First-principles data

formula  symmetry  system  theory  remark  work function [eV]
molybdenum dichloride dioxide  -  N at the O position (N<sub>O</sub>) (site 2 of 2) in a sheet, dopant: N, 25%  PBEsol  -  7.51
AlCu<sub>3</sub>Pt<sub>4</sub>(100) surface  No. 12  3.9 Å slab  HSE06  -  5.16
BaCuAlSi2  I-4m2  (100) surface, 4.3 Å film  HSE06  -  2.91
Ag<sub>3</sub>Au<sub>8</sub>(100) surface  No. 12  4.4 Å slab  HISS  doubtful  5.01
NbTe<sub>5</sub>  No. 63  sheet, 2 ML  SCAN+rVV10  -  4.23
Mo<sub>4</sub>Ta<sub>3</sub>(10-11) surface  No. 166  11.4 Å slab  PBEsol  -  3.92
AsGaInSb(110) surface  No. 99  16.1 Å slab  HSE06  -  4.30
Si3C  Cmcm  (001) surface, 8.3 Å film  r²SCAN+rVV10  -  4.84
AsLa<sub>2</sub>Pd<sub>2</sub>Si(11-20) surface  No. 187  6.4 Å slab  PBEsol  -  3.60
Mo<sub>2</sub>SSe<sub>2</sub>Te  -  Sb at the Se position (Sb<sub>Se</sub>) (site 2 of 2) in a sheet, substituted fraction x = 1/12  HSE06  doubtful  4.89
Mg3Y3Cu2Ga  P-62m  (10-10) surface, 19.3 Å film  HSE06  -  3.16
InSnZn(110) surface  No. 216  9.3 Å slab  r2SCAN  -  4.16
AsBi<sub>2</sub>Te(10-10) surface  No. 166  7.8 Å slab  LDA  -  4.59
AlNiRh<sub>2</sub>(110) surface  No. 225  6.2 Å slab  LDA  -  5.04
As<sub>2</sub>BaIrRu  -  (100) film, thickness ≈ 8 Å, Rh substituted for the outermost Ru  LDA  -  3.82
RhCu3Ga3  P63/m  (0001) surface, 4.1 Å film  HSE06  -  4.39